Computed values

Be2Zn3CdSeS3Te2 [P1] | GGA-PBEsol | ΔHf -0.61 eV per atom
HgZn3Te4 [Cm] | WC | ΔHf -0.23 eV per atom
IrPtGe [F-43m] | HSE (remark: doubtful: it includes the strain energy of another functional's geometry) | ΔHf -0.42 eV per atom
Y3NbN4 [Cmmm] | SevenNet-0 (machine-learned potential) | ΔHf -1.52 eV per atom